Calculated properties

Task: estimate the r2SCAN result for SrScCoRuAg in P-1, No. 2.
Answer: mass density 6.12 g/cm³, energy relative to the most stable decomposition products 65 meV/atom, cohesion energy 4.22 eV per atom and Fermi-level density of states 0.60 per eV per atom

Task: estimate the r2SCAN+rVV10 result for ScAs3Se6 in Pmn2_1, No. 31.
Answer: mass density 4.87 g/cm³, energy relative to the most stable decomposition products 33 meV/atom and cohesion energy 3.52 eV per atom